Calculated properties

With detailed balance with unit sticking on optB88-vdW//rev-vdW-DF2, we obtain for adsorbed atomic I on Si-terminated CoSi2(111) (remark: the same calculation in rev-vdW-DF2 missed its lab check on binding energies) a log10 of the desorption rate constant in s⁻¹ at 200 °C of -11.9, a log10 of the desorption rate constant in s⁻¹ at 300 °C of -7.4 and a log10 of the desorption rate constant in s⁻¹ at 400 °C of -4.3.
With detailed balance with unit sticking on RPBE//rev-vdW-DF2, we obtain for SiCl2 adsorbed on the Rh(111) surface (remark: the same calculation in rev-vdW-DF2 missed its lab check on binding energies) a log10 of the desorption rate constant in s⁻¹ at 200 °C of -9.1, a log10 of the desorption rate constant in s⁻¹ at 300 °C of -4.6 and a log10 of the desorption rate constant in s⁻¹ at 400 °C of -1.5.
Calculations on Al(CH3CH(CH2)CH3)2(Me-amd)/Al3Sc(111) (Al/Sc-terminated) (Me-amd: N,N'-dimethylacetamidinate) with detailed balance with unit sticking on rev-vdW-DF2 (remark: this method missed its lab check on binding energies) yield a log10 of the desorption rate constant in s⁻¹ at 200 °C of 4.9, a log10 of the desorption rate constant in s⁻¹ at 300 °C of 7.7 and a log10 of the desorption rate constant in s⁻¹ at 400 °C of 9.6.
With detailed balance with unit sticking on optB88-vdW//rev-vdW-DF2, we obtain for Cl(ads) on W(110) (remark: the same calculation in rev-vdW-DF2 missed its lab check on binding energies) a log10 of the desorption rate constant in s⁻¹ at 200 °C of -29.6, a log10 of the desorption rate constant in s⁻¹ at 300 °C of -21.9 and a log10 of the desorption rate constant in s⁻¹ at 400 °C of -16.5.
With detailed balance with unit sticking on RPBE//rev-vdW-DF2, we obtain for RhCp(CO)2 adsorbed on Al/Rh-terminated RhAl(110) (remark: the same calculation in rev-vdW-DF2 missed its lab check on binding energies) a log10 of the desorption rate constant in s⁻¹ at 200 °C of 8.0, a log10 of the desorption rate constant in s⁻¹ at 300 °C of 9.8 and a log10 of the desorption rate constant in s⁻¹ at 400 °C of 11.0.
Calculations on CH3CHCH2 adsorbed on the Mo(111) surface with detailed balance with unit sticking on rev-vdW-DF2 (remark: this method missed its lab check on binding energies) yield a log10 of the desorption rate constant in s⁻¹ at 200 °C of 1.3, a log10 of the desorption rate constant in s⁻¹ at 300 °C of 4.1 and a log10 of the desorption rate constant in s⁻¹ at 400 °C of 6.0.
Calculations on AlCl adsorbed on the Ru(0001) surface with detailed balance with unit sticking on rev-vdW-DF2 (remark: this method missed its lab check on binding energies) yield a log10 of the desorption rate constant in s⁻¹ at 200 °C of -16.3, a log10 of the desorption rate constant in s⁻¹ at 300 °C of -10.8 and a log10 of the desorption rate constant in s⁻¹ at 400 °C of -6.9.
With detailed balance with unit sticking on r²SCAN+rVV10//rev-vdW-DF2, we obtain for adsorbed H2O on Si–Ti-terminated C54-TiSi2(131) (lattice constants ordered a < b < c) (remark: the same calculation in rev-vdW-DF2 missed its lab check on binding energies) a log10 of the desorption rate constant in s⁻¹ at 200 °C of 2.6, a log10 of the desorption rate constant in s⁻¹ at 300 °C of 4.7 and a log10 of the desorption rate constant in s⁻¹ at 400 °C of 6.2.
Calculations on surface-bound H2 on silicon-terminated Mo3Si(110) with detailed balance with unit sticking on r²SCAN+rVV10//rev-vdW-DF2 (remark: the same calculation in rev-vdW-DF2 missed its lab check on binding energies) yield a log10 of the desorption rate constant in s⁻¹ at 200 °C of 10.9, a log10 of the desorption rate constant in s⁻¹ at 300 °C of 11.6 and a log10 of the desorption rate constant in s⁻¹ at 400 °C of 12.0.
Calculations on SiH2I2(ads) on the mixed Mo–Si termination of tetragonal MoSi2(110) with detailed balance with unit sticking on optB88-vdW//rev-vdW-DF2 (remark: the same calculation in rev-vdW-DF2 missed its lab check on binding energies) yield a log10 of the desorption rate constant in s⁻¹ at 200 °C of -11.5, a log10 of the desorption rate constant in s⁻¹ at 300 °C of -6.6 and a log10 of the desorption rate constant in s⁻¹ at 400 °C of -3.2.
With detailed balance with unit sticking on optB88-vdW//rev-vdW-DF2, we obtain for surface-bound AlH(CH3)Cl on aluminum-terminated Al3Ta(110) (remark: the same calculation in rev-vdW-DF2 missed its lab check on binding energies) a log10 of the desorption rate constant in s⁻¹ at 200 °C of -2.6, a log10 of the desorption rate constant in s⁻¹ at 300 °C of 0.9 and a log10 of the desorption rate constant in s⁻¹ at 400 °C of 3.3.
Calculations on SiHBr3(ads) on TiSi(210) (Si-term., b < c < a) with detailed balance with unit sticking on r²SCAN+rVV10//rev-vdW-DF2 (remark: the same calculation in rev-vdW-DF2 missed its lab check on binding energies; some starts fell apart, so it may be short-lived) yield a log10 of the desorption rate constant in s⁻¹ at 200 °C of -1.1, a log10 of the desorption rate constant in s⁻¹ at 300 °C of 2.0 and a log10 of the desorption rate constant in s⁻¹ at 400 °C of 4.1.
Calculations on Al/Ni-terminated NiAl(110) with adsorbed N2 with detailed balance with unit sticking on r²SCAN+rVV10//rev-vdW-DF2 (remark: the same calculation in rev-vdW-DF2 missed its lab check on binding energies) yield a log10 of the desorption rate constant in s⁻¹ at 200 °C of 13.2, a log10 of the desorption rate constant in s⁻¹ at 300 °C of 13.5 and a log10 of the desorption rate constant in s⁻¹ at 400 °C of 13.7.
Calculations on SiH3F adsorbed on the Ir(211) surface with detailed balance with unit sticking on optB88-vdW//rev-vdW-DF2 (remark: the same calculation in rev-vdW-DF2 missed its lab check on binding energies; some starts fell apart, so it may be short-lived) yield a log10 of the desorption rate constant in s⁻¹ at 200 °C of 11.0, a log10 of the desorption rate constant in s⁻¹ at 300 °C of 11.6 and a log10 of the desorption rate constant in s⁻¹ at 400 °C of 11.9.
With detailed balance with unit sticking on RPBE//rev-vdW-DF2, we obtain for Si3H8 adsorbate on Ru/Si-terminated RuSi(110) in the CsCl structure (remark: the same calculation in rev-vdW-DF2 missed its lab check on binding energies; an adsorbate has partly split) a log10 of the desorption rate constant in s⁻¹ at 200 °C of -5.0, a log10 of the desorption rate constant in s⁻¹ at 300 °C of -0.7 and a log10 of the desorption rate constant in s⁻¹ at 400 °C of 2.2.
With detailed balance with unit sticking on RPBE//rev-vdW-DF2, we obtain for Al/Co-terminated CoAl(110) with adsorbed N2 (remark: the same calculation in rev-vdW-DF2 missed its lab check on binding energies) a log10 of the desorption rate constant in s⁻¹ at 200 °C of 10.9, a log10 of the desorption rate constant in s⁻¹ at 300 °C of 11.7 and a log10 of the desorption rate constant in s⁻¹ at 400 °C of 12.2.
Calculations on Al/Ir-terminated IrAl(110) with adsorbed SiO with detailed balance with unit sticking on RPBE//rev-vdW-DF2 (remark: the same calculation in rev-vdW-DF2 missed its lab check on binding energies; a pose that displaces a surface atom is lower) yield a log10 of the desorption rate constant in s⁻¹ at 200 °C of -9.5, a log10 of the desorption rate constant in s⁻¹ at 300 °C of -5.1 and a log10 of the desorption rate constant in s⁻¹ at 400 °C of -2.1.
With detailed balance with unit sticking on optB88-vdW//rev-vdW-DF2, we obtain for SiH3I adsorbed on Ni/Si-terminated NiSi(010) (axes b < a < c) (remark: the same calculation in rev-vdW-DF2 missed its lab check on binding energies; some starts fell apart, so it may be short-lived) a log10 of the desorption rate constant in s⁻¹ at 200 °C of 6.1, a log10 of the desorption rate constant in s⁻¹ at 300 °C of 7.9 and a log10 of the desorption rate constant in s⁻¹ at 400 °C of 9.2.
With detailed balance with unit sticking on rev-vdW-DF2, we obtain for TiF4/γ-TiAl(110) (Al-terminated) (remark: this method missed its lab check on binding energies) a log10 of the desorption rate constant in s⁻¹ at 200 °C of -8.3, a log10 of the desorption rate constant in s⁻¹ at 300 °C of -3.8 and a log10 of the desorption rate constant in s⁻¹ at 400 °C of -0.7.
Calculations on H2O on Si-terminated RhSi(011) (MnP prototype, axes b < a < c) with detailed balance with unit sticking on rev-vdW-DF2 (remark: this method missed its lab check on binding energies) yield a log10 of the desorption rate constant in s⁻¹ at 200 °C of 9.1, a log10 of the desorption rate constant in s⁻¹ at 300 °C of 10.1 and a log10 of the desorption rate constant in s⁻¹ at 400 °C of 10.8.
Calculations on surface-bound CH3C(O)CHCCH2 on silicon-terminated NiSi2(111) with detailed balance with unit sticking on RPBE//rev-vdW-DF2 (remark: the same calculation in rev-vdW-DF2 missed its lab check on binding energies) yield a log10 of the desorption rate constant in s⁻¹ at 200 °C of 4.6, a log10 of the desorption rate constant in s⁻¹ at 300 °C of 7.3 and a log10 of the desorption rate constant in s⁻¹ at 400 °C of 9.2.
With detailed balance with unit sticking on optB88-vdW//rev-vdW-DF2, we obtain for surface-bound SiH3F on silicon-terminated NbSi2(10-12) (remark: the same calculation in rev-vdW-DF2 missed its lab check on binding energies; some starts fell apart, so it may be short-lived) a log10 of the desorption rate constant in s⁻¹ at 200 °C of 8.0, a log10 of the desorption rate constant in s⁻¹ at 300 °C of 9.5 and a log10 of the desorption rate constant in s⁻¹ at 400 °C of 10.6.
With detailed balance with unit sticking on optB88-vdW//rev-vdW-DF2, we obtain for H2(ads) on HfSi(210) (Si-term., b < c < a) (remark: the same calculation in rev-vdW-DF2 missed its lab check on binding energies) a log10 of the desorption rate constant in s⁻¹ at 200 °C of 11.2, a log10 of the desorption rate constant in s⁻¹ at 300 °C of 11.7 and a log10 of the desorption rate constant in s⁻¹ at 400 °C of 12.0.
Calculations on AlH(CH3)2 adsorbed on Al-terminated Al3Ti(110) with detailed balance with unit sticking on RPBE//rev-vdW-DF2 (remark: the same calculation in rev-vdW-DF2 missed its lab check on binding energies; some starts fell apart, so it may be short-lived) yield a log10 of the desorption rate constant in s⁻¹ at 200 °C of 10.0, a log10 of the desorption rate constant in s⁻¹ at 300 °C of 11.3 and a log10 of the desorption rate constant in s⁻¹ at 400 °C of 12.2.